bare RuAl (110) substrate, W atom (in Cl3OW; bonded to O and 3 Cl, and to 2 Ru and Al of the surface) of reacted WOCl4 (split into Cl3OW (on Al and Ru) and Cl (on Al and Ru)), surface coverage 1.00 nm⁻²; RPBE ΔSCF on r2SCAN+rVV10 geometries (remark: not checked against measurements; other products may be lower; less sure for a transition metal in a compound); core-level W 4f7/2 binding-energy shift (relative to W bonded to O and 4 Cl in gaseous WOCl4, after adding the adsorbate-free surface's work function) -5.00 eV